Simulation summary

compound, symmetry, case, theory, calculated widest DOS gap near the Fermi level EF [eV], calculated gap between the highest occupied and lowest unoccupied levels [eV]
Al6As5Sb, Pmm2, "Si substituting for Al (site 1 of 4), 1/12 substitution", vdW-DF3-opt1, 0.746, 0.000